Simulation summary

rock salt ZrAs by PET-OMat, quasi-harmonic to first order (on a structure that the potential relaxed and DFT didn't) → mean linear thermal expansion at 300 K by a learned potential 14.0 10⁻⁶/K, mean linear thermal expansion from 300 to 1000 K by a learned potential 14.4 10⁻⁶/K, mean Grüneisen parameter at 300 K by a learned potential 2.59, thermal expansion along a at 300 K by a learned potential 14.0 10⁻⁶/K, thermal expansion along b at 300 K by a learned potential 14.0 10⁻⁶/K, thermal expansion along c at 300 K by a learned potential 14.0 10⁻⁶/K